First-principles data

| crystal | space group | method | remark | log-log slope of magnetic moment versus volume | incompressibility K [GPa] |
|---|---|---|---|---|---|
| Cu3Co4ZrO12 | Im-3 | r2SCAN+U | - | 6.16 | 251 |
| CrAgAu6 | P4/mmm | r2SCAN | - | 0.06 | 139 |
| FeGeAsO | P4/nmm | r2SCAN+rVV10 | - | 0.05 | 30.0 |
| Co2Nb9S6 | P-62m | r2SCAN | - | 1.46 | 121 |
| Y3C | Immm | r2SCAN+rVV10 | - | 0.24 | 57.6 |
| MnSO4 | F-43m | r2SCAN+U | - | 0.04 | 63.9 |
| Cr3Rh | Pm-3n | r2SCAN | - | 2.15 | 117 |
| SrPtRuO6 | P312 | r2SCAN | - | 0.14 | 90.2 |
| CeZn2Al2 | I4/mmm | r2SCAN | - | 0.66 | 79.7 |
| Ni2Pt | Cmcm | r2SCAN | - | 0.79 | 228 |
| Y4RuGa | C2/c | r2SCAN | - | 5.74 | 48.2 |
| ScMo2Fe9 | R-3m | r2SCAN | - | 0.97 | 166 |
| Sc7Zr3 | C2/m | r2SCAN | - | 5.63 | 62.0 |
| Y2Co17H3 | R-3m | r2SCAN | - | 0.71 | 179 |
| MgZr5Co6 | Immm | r2SCAN | - | 1.65 | 129 |
| CrFeGaC | P-3m1 | r2SCAN | - | 1.09 | 159 |
| MnP4O11 | P21/c | r2SCAN+U | - | 0.00 | 33.0 |
| HfFeP | Pnma | r2SCAN | - | 1.94 | 169 |
| MnTi4Se8 | C2/m | r2SCAN | - | 1.36 | 43.8 |
| TbTi2Ga4 | I4/mmm | r2SCAN | 4f moments left out | 1.17 | 101 |
| Cu2RhO2(SeO4) | C2/c | r2SCAN | - | 0.38 | 136 |
| GdRu2P2 | I4/mmm | r2SCAN | - | -0.01 | 154 |
| Sc2CoGeSi | C2/m | r2SCAN | - | 4.32 | 116 |
| Co5O8 | C2 | r2SCAN+U | - | 1.00 | 167 |
| FeSn2 | C2/m | r2SCAN | - | 0.63 | 54.3 |
| La6P5 | C2/m | r2SCAN+rVV10 | - | -0.14 | 62.1 |
| MnRhGa | P63/mmc | r2SCAN | - | 0.42 | 153 |
| LaY3Co | C2/m | r2SCAN | - | 1.39 | 42.3 |
| TiW2 | P-3m1 | r2SCAN | - | 3.22 | 237 |
| Ti6FeCo | Amm2 | r2SCAN | - | 6.42 | 113 |
| Dy12Mn5C15 | P-62m | r2SCAN | 4f moments left out | 3.98 | 121 |
| ScMnP | P-62m | r2SCAN | - | 0.92 | 115 |